CoCu3 in Imm2 | MACE-MPA-0 (machine-learned potential) | lowest optical phonon at the zone centre (negative if imaginary) 104.0 cm⁻¹
GeO6Pb2 in C222 | MACE-MPA-0 (machine-learned potential) | lowest optical phonon at the zone centre (negative if imaginary) -104.5 cm⁻¹